Li4Cl3Br in R-3m, (11-20) surface, 7.4 Å film / DFT (PBE) / ionization potential (IP) 6.58 eV